{"formula": "SiO₂ (amorphous, Si-CH₃ coverage 4.1 nm⁻²)", "case": "C atom (in C11H20O2; bonded to O and 2 C, and to C of the surface) of reacted 2,2,6,6-tetramethyl-3,5-heptanedione (enol) (turned into C12H23O2 (with CH3 from the slab, on Si)), adsorbate coverage of 0.34 per nm²", "xc": "PBEsol ΔSCF on r²SCAN+rVV10 geometries", "remark": "not checked against measurements; one small patch, and a learned potential made the glass; other products may be lower", "core-level C 1s binding-energy shift (relative to C bonded to O and 2 C in gaseous Hthd, 1.25, 1.43 and 1.53 Å from its heavy neighbours) [eV]": -0.71}
{"formula": "(100)-oriented Si₀.₅Ge₀.₅ with a bare surface (tilted dimers, p(2×2) superstructure)", "case": "C atom (bonded to 3 H and C) of intact adsorbed acetic acid, adsorbate coverage of 0.82 per nm²", "xc": "PBEsol ΔSCF on r²SCAN+rVV10 geometries", "remark": "not checked against measurements; one random arrangement of the alloy; less sure, as electrons probably drifted into a level that the hole pulls down", "C 1s XPS chemical shift referenced to the C atom bonded to C and 3 H in the free AcOH molecule [eV]": -0.35}
{"formula": "Mo(110) (clean surface)", "case": "C atom (bonded to H and 2 C; one of 2 alike) of intact adsorbed RuCp2, adsorbate coverage of 0.89 per nm²", "xc": "RPBE ΔSCF on r²SCAN+rVV10 geometries", "remark": "not checked against measurements; partly dissociated, with a bond stretched by over 18%", "E_B(C 1s) + Φ(adsorbate-free surface) − E_B(C 1s, C bonded to H, 2 C and Ru in RuCp2 gas) [eV]": -1.68}
{"formula": "4H-SiC", "sg": "No. 186", "case": "Hᵢ–V_C, 4H polytype, charge +3, on the C site with 4 Si at 1.89 Å, atom: C with 4 Si at 1.82 to 1.94 Å, 3.1 Å from the defect", "xc": "HSE06 ΔSCF on r²SCAN geometries", "remark": "such values missed their lab check", "C 1s binding energy shift with respect to the corresponding site in the pristine bulk [eV]": 1.48, "C 1s binding energy minus its site-averaged value in the defect-free lattice [eV]": 1.51}
{"formula": "clean α-Al₂O₃(0001)", "case": "C atom (bonded to 3 H and C; one of 6 alike) of intact adsorbed SiH2(NHtBu)2, adsorbate coverage of 0.73 per nm²", "xc": "PBEsol ΔSCF on r²SCAN+rVV10 geometries", "remark": "not checked against measurements; partly dissociated, with a bond stretched by over 18%; a bond of the surface opens", "core-level C 1s binding-energy shift (relative to C bonded to 3 H and C in gaseous SiH2(NHtBu)2) [eV]": -0.45}
{"formula": "β-Si₃N₄(0001) surface with 6.0 NH₂ and 6.0 NH groups per nm²", "case": "C atom (bonded to 2 H, and to N of the surface) of intact adsorbed CH2, adsorbate coverage of 0.67 per nm²", "xc": "PBEsol ΔSCF on r²SCAN+rVV10 geometries", "remark": "not checked against measurements; at best metastable, as a reacted form is lower", "E_B(C 1s) − E_B(C 1s of C bonded to 4 H in gas-phase CH₄) [eV]": -3.63}
{"formula": "(-111)-oriented monoclinic ZrO₂ after surface hydroxylation (4.5 × 10¹⁴ OH/cm² in bridging sites)", "case": "C atom (in C7H12HfNO; bonded to H, 2 C and Hf; one of 5 alike) of the adsorbed product of the step O-Hf(C5H5)(NMe2)2* + H2O → O-Hf(C5H5)(NMe2)(OH)* + HNMe2 (earlier: HfCp(NMe2)3 binds at O-H and loses NMe2 as HNMe2), adsorbate coverage of 0.75 per nm²", "xc": "PBEsol ΔSCF on r²SCAN+rVV10 geometries", "remark": "not checked against measurements; the product may have lower forms", "C 1s core-level shift with respect to C bound to H, 2 C and Hf in gas-phase CpHf(NMe2)3 [eV]": -0.36}
{"formula": "Co(0001) (clean surface)", "case": "C atom (in C3H7ClSi; bonded to 2 H and 2 C) of reacted Si(nPr)Cl3 (split into C3H7ClSi (on Co) and 2 × Cl (on Co)), adsorbate coverage of 1.19 per nm²", "xc": "PBEsol ΔSCF on r²SCAN+rVV10 geometries", "remark": "not checked against measurements; other products may be lower; the hole is probably overscreened in this small cell; a charge-transfer final state, so the main line may lie higher", "core-level C 1s binding-energy shift (relative to C bonded to 2 H and 2 C in gaseous Si(nPr)Cl3, after adding the adsorbate-free surface's work function) [eV]": -1.16}
{"formula": "monoclinic HfO₂(-111) hydroxylated to 2.3 bridged and 2.3 terminal OH groups/nm²", "case": "C atom (in C8H21HfN2O; bonded to 2 H, N and C; one of 4 alike) of the adsorbed product of the step O-Hf(NEt2)3* + H2O → O-Hf(NEt2)2(OH)* + HNEt2 (earlier: Hf(NEt2)4 binds at O-H and loses NEt2 as HNEt2), adsorbate coverage of 0.76 per nm²", "xc": "HSE06 ΔSCF on r²SCAN+rVV10 geometries", "remark": "not checked against measurements; the product may have lower forms", "core-level C 1s binding-energy shift (relative to C bonded to 2 H, N and C in gaseous Hf(NEt2)4) [eV]": 0.12}
{"formula": "H–Si(100)(2×1) with one Si–H bond per dimer atom", "case": "C atom (in C5H13O2Si; bonded to 3 H and O; one of 2 alike) of the adsorbed product of the step Si-H* + Si(nPr)(OMe)3 → Si-Si(nPr)(OMe)2* + MeOH, adsorbate coverage of 0.85 per nm²", "xc": "PBEsol ΔSCF on r²SCAN+rVV10 geometries", "remark": "not checked against measurements; the product may have lower forms", "core-level C 1s binding-energy shift (relative to C bonded to 3 H and O in gaseous Si(nPr)(OMe)3) [eV]": -1.44}
{"formula": "CoSi₂(111) without adsorbates, its outer trilayer consisting of one Co plane between two Si planes", "case": "C atom (bonded to 2 H and 2 C) of intact adsorbed CpH, adsorbate coverage of 0.91 per nm²", "xc": "r²SCAN ΔSCF on r²SCAN+rVV10 geometries", "remark": "not checked against measurements", "core-level C 1s binding-energy shift (relative to C bonded to 2 H and 2 C in gaseous CpH, after adding the adsorbate-free surface's work function) [eV]": -1.37, "initial-state part of the C 1s shift (relative to C bonded to 2 H and 2 C in gaseous CpH, after adding the adsorbate-free surface's work function) [eV]": 1.28, "final-state (screening) part of the C 1s shift (relative to C bonded to 2 H and 2 C in gaseous CpH, after adding the adsorbate-free surface's work function) [eV]": -2.65}
{"formula": "clean (110)-oriented RuAl surface", "case": "C atom (bonded to H and 2 C, and to Ru of the surface; one of 2 alike) of intact adsorbed pyrrole, adsorbate coverage of 1.00 per nm²", "xc": "r²SCAN ΔSCF on r²SCAN+rVV10 geometries", "remark": "not checked against measurements", "core-level C 1s binding-energy shift (relative to C bonded to H and 2 C in gaseous pyrrole, after adding the adsorbate-free surface's work function) [eV]": -1.04, "initial-state part of the C 1s shift (relative to C bonded to H and 2 C in gaseous pyrrole, after adding the adsorbate-free surface's work function) [eV]": 2.03, "final-state (screening) part of the C 1s shift (relative to C bonded to H and 2 C in gaseous pyrrole, after adding the adsorbate-free surface's work function) [eV]": -3.07}
{"formula": "bare amorphous InGaZnO4", "case": "C atom (in C2H5; bonded to 3 H and C) of reacted GaEt3 (split into C4H10Ga (on O) and C2H5 (on Ga)), coverage 0.86 per nm²", "xc": "r²SCAN ΔSCF on r²SCAN+rVV10 geometries", "remark": "not checked against measurements; one small patch, and a learned potential made the glass; other products may be lower", "C 1s chemical shift ΔE_b against C with 3 H and one C as neighbours in triethylgallium vapour [eV]": -0.21, "initial-state part of the C 1s shift (relative to C bonded to 3 H and C in gaseous GaEt3) [eV]": 0.90, "final-state (screening) part of the C 1s shift (relative to C bonded to 3 H and C in gaseous GaEt3) [eV]": -1.11}
{"formula": "clean C54-TiSi₂(001)", "case": "C atom (in C6H7; bonded to H and 2 C, and to Ti of the surface; one of 4 alike) of reacted Pt(MeCp)Me3 (split into C3H9Pt (on Si and Ti) and C6H7 (on Ti)), adsorbate coverage of 0.64 per nm²", "xc": "r²SCAN ΔSCF on r²SCAN+rVV10 geometries", "remark": "not checked against measurements; the thin slab distorts; the surface is metastable, as it has a lower form; other products may be lower", "core-level C 1s binding-energy shift (relative to C bonded to H, 2 C and Pt in gaseous Pt(MeCp)Me3, 1.41, 1.43 and 2.33 Å from its heavy neighbours, after adding the adsorbate-free surface's work function) [eV]": -2.09, "initial-state part of the C 1s shift (relative to C bonded to H, 2 C and Pt in gaseous Pt(MeCp)Me3, 1.41, 1.43 and 2.33 Å from its heavy neighbours, after adding the adsorbate-free surface's work function) [eV]": -0.02, "final-state (screening) part of the C 1s shift (relative to C bonded to H, 2 C and Pt in gaseous Pt(MeCp)Me3, 1.41, 1.43 and 2.33 Å from its heavy neighbours, after adding the adsorbate-free surface's work function) [eV]": -2.07}
{"formula": "Ru(0001) (clean surface)", "case": "C atom (in C2H6FSi; bonded to 3 H and Si; one of 2 alike) of reacted SiMe3F (split into C2H6FSi (on Ru) and CH3 (on Ru)), adsorbate coverage of 0.99 per nm²", "xc": "PBEsol ΔSCF on r²SCAN+rVV10 geometries", "remark": "not checked against measurements; other products may be lower", "core-level C 1s binding-energy shift (relative to C bonded to 3 H and Si in gaseous SiMe3F, after adding the adsorbate-free surface's work function) [eV]": -1.29}
{"formula": "Cu(111) (clean surface)", "case": "C atom (bonded to 2 F and C, and to Cu of the surface; one of 2 alike) of intact adsorbed hexafluorobutadiene, adsorbate coverage of 1.14 per nm²", "xc": "PBEsol ΔSCF on r²SCAN+rVV10 geometries", "remark": "not checked against measurements", "C 1s CLS (reference: C bonded to 2 F and C in C₄F₆ gas, adsorbate-free surface WF added) [eV]": -3.46}